Within PET-OMAD-S (machine-learned potential), orthorhombic K₂PdS₂ [Cmc2₁] is found to have an average volume per atom of 24.3 Å³ per atom.
rhombohedral Hf₄NbCN₄ [R3m] was studied in BEEF-vdW (remark: doubtful: it includes the strain energy of another functional's geometry), where its formation energy equals -1.41 eV atom⁻¹.
Within r2SCAN+rVV10, tetragonal CaAu₂Sn₇ [I4/mmm] is found to have a formation energy of -0.13 eV atom⁻¹.
tetragonal Sr₆AgIn [I4/mmm] was studied in MACE-MPA-0 (machine-learned potential), where its Voigt–Reuss–Hill shear modulus equals 9.71 GPa, its aggregate Young's modulus Y (VRH) equals 24.56 GPa, its single-crystal elastic constant C11 equals 25.90 GPa, its single-crystal elastic constant C12 equals 13.82 GPa, its single-crystal elastic constant C13 equals 12.49 GPa and its single-crystal elastic constant C33 equals 27.05 GPa.
Sc2CuGa3 [P3m1] was studied in GGA-PBEsol, where its lowest zone-centre optic mode frequency (negative when imaginary) equals 120.2 cm-1.
Within HSE, MnS6F2 [C2/m] (-3.6% biaxial strain in the (010) plane) is found to have a maximum spin magnetic moment on a single atom of 4.220 Bohr magnetons.
Within GGA-PBEsol, Ag2SiS3 [P21/c] (+3% uniaxial strain along [010]) is found to have an average volume per atom of 20.6 Å³ per atom.
Within GLLB-SC, Cd5ZnSSe5 [P3m1] (-1% biaxial strain in the (0001) plane) is found to have a computed VBM–CBM gap of 1.38 eV.